Simulation summary

Q: What does r2SCAN+rVV10 give for trigonal PuTlLiCl<sub>6</sub> [P-31c]?
A: The electron effective mass m<sub>n</sub>* (density of states) is 11 mₑ, the effective DOS N<sub>c</sub> (T = 300 K) is 9.6e+20 per cm³, the spacing of the two lowest conduction bands in the spin channel of the CBM is 0.00 eV, the energy separation to the opposite-spin conduction band minimum is 1.06 eV, the effective hole mass is 2.6 mₑ and the density of states effective mass of holes is 2.9 mₑ.